First-principles data

Calculations on Ni2MgB2O6 (Pnnm) with r²SCAN yield a theoretical band gap on the k-point mesh, which may exceed the true gap (0 if below 0.1 eV) of 2.70 eV.

With PBE, we obtain for Ni12La2P7 (P-3) a theoretical band gap on the k-point mesh, which may exceed the true gap (0 if below 0.1 eV) of 0.00 eV.

With r²SCAN, we obtain for Ba2SrNi2O5 (Immm) a theoretical band gap on the k-point mesh, which may exceed the true gap (0 if below 0.1 eV) of 0.72 eV.

Calculations on Mn2Pb4O7 (Cmce) with PBE+U yield a theoretical band gap on the k-point mesh, which may exceed the true gap (0 if below 0.1 eV) of 0.52 eV.

With PBE+U, we obtain for Fe5MgO8 (Imm2) a theoretical band gap on the k-point mesh, which may exceed the true gap (0 if below 0.1 eV) of 1.70 eV.

With PBE, we obtain for Cd2Ni8TbTm (R3m) (remark: 4f levels left out) a theoretical band gap on the k-point mesh, which may exceed the true gap (0 if below 0.1 eV) of 0.00 eV.

Calculations on Na2FeS2O6 (C2/m) with PBE+U yield a theoretical band gap on the k-point mesh, which may exceed the true gap (0 if below 0.1 eV) of 4.40 eV.

Calculations on Ba2CoTl2O6 (Cm) with PBE+U yield a theoretical band gap on the k-point mesh, which may exceed the true gap (0 if below 0.1 eV) of 0.00 eV.

Calculations on Sn15CoRh7Sm5 (Pm) with PBE (remark: 4f levels left out) yield a theoretical band gap on the k-point mesh, which may exceed the true gap (0 if below 0.1 eV) of 0.00 eV.

With PBE+U, we obtain for VCs2F6 (Cmcm) a theoretical band gap on the k-point mesh, which may exceed the true gap (0 if below 0.1 eV) of 2.10 eV.

Calculations on FeTl2KF6 (Fm-3m) with r²SCAN yield a theoretical band gap on the k-point mesh, which may exceed the true gap (0 if below 0.1 eV) of 2.80 eV.

Calculations on Co2Fe4PrP6 (Cmcm) with PBE (remark: 4f levels left out) yield a theoretical band gap on the k-point mesh, which may exceed the true gap (0 if below 0.1 eV) of 0.00 eV.

With r²SCAN, we obtain for Mn3KRb2F9 (P6_3/mmc) a theoretical band gap on the k-point mesh, which may exceed the true gap (0 if below 0.1 eV) of 3.46 eV.

Calculations on FeHgLi2F7 (Imma) with r²SCAN yield a theoretical band gap on the k-point mesh, which may exceed the true gap (0 if below 0.1 eV) of 2.31 eV.

With PBE+U, we obtain for Na2Li2VO4 (Cmcm) a theoretical band gap on the k-point mesh, which may exceed the true gap (0 if below 0.1 eV) of 1.83 eV.

With r²SCAN, we obtain for Ta2CoSr3O9 (C2) a theoretical band gap on the k-point mesh, which may exceed the true gap (0 if below 0.1 eV) of 0.00 eV.